compound; case; functional; remark; core-level Pt 4f7/2 binding-energy shift (relative to Pt bonded to 8 C in gaseous Pt(MeCp)Me3, after adding the adsorbate-free surface's work function) [eV]
0.25 ML O(hcp)/Ru(0001)-(2×2); Pt atom (bonded to 4 C, and to 3 Ru of the surface) of intact adsorbed Pt(MeCp)Me3, adsorbed at a surface density of 0.99 × 10¹⁴ per cm²; PBEsol ΔSCF on r²SCAN+rVV10 geometries; "not checked against measurements; partly dissociated, with a bond stretched by over 18%; less sure for a transition metal in a compound"; -1.32